First-principles data

monoclinic ZrNbRe₂ in C2/m
functional: DFT (r2SCAN)
mean distance from the Zr site to its 8 nearest neighbours: 2.793 Å